According to DFT-r2SCAN, the (001) surface plane of magnesium zinc hafnium oxide MgZnHfO4 (space group P4_122) has an E_surf of 1.36 J/m2.
At the learned potential, on a structure that it relaxed and DFT didn't level, intermetallic TiCuAl2(111) surface (space group P4/mmm) shows a MLIP adsorption energy of CO at the MLIP-relaxed geometry, without DFT relaxation of -1.35 eV.
According to DFT-r2SCAN, the (103) surface plane of hafnium niobium carbide HfNb2C2 (space group Immm) (remark: on (103), next to Hf and Nb) has a r2SCAN final-state (FS) energy of H2O split into neighbouring adsorbates of -2.32 eV.
According to r2SCAN+rVV10, CdIn10Se6SnTe12 (space group P1) has a net magnetic moment μ of 0.00 Bohr magnetons per atom.
According to DFT-HSE06, the iron scandium oxide FeSc15O24 (space group R-3) has a computed direct band gap of 4.32 eV.
At the r2SCAN+D4 level, SSb2Te2 (space group R-3m) shows a volumetric mass density of 5.84 g/cm3 and an energy relative to the most stable decomposition products of 3 meV atom⁻¹.
According to DFT-r2SCAN, Zn2Sn2SbP3 (space group C2) has an ε_elec from r2SCAN of 12.34.
At the r2SCAN+rVV10 level, the (001) surface plane of strontium niobium selenide SrNb2Se4 (space group P2_1/m) shows an E_surf of 0.67 J/m2.
According to r2SCAN+rVV10, silver tantalate(02-21) surface (space group R-3c) has an E_surf of 1.30 J/m2.
According to DFT-r2SCAN, intermetallic Rh4InSn3 (space group R3) has a volumetric mass density of 10.71 g/cm3, an energy relative to the most stable decomposition products of 42 meV atom⁻¹, an atomisation energy per atom of 4.70 eV atom⁻¹ and an electronic DOS g(EF) of 0.67 per eV per atom.
At the DFT-HSE06 level, the lanthanum aluminum titanium oxide La5Al3Ti3O18 (space group P-1) shows a computed band-gap energy of 4.40 eV.
According to DFT-r2SCAN, intermetallic Co3BeAl2(102) surface (space group P4/mmm) (treated as non-magnetic) has an E_vac − EF of 4.72 eV.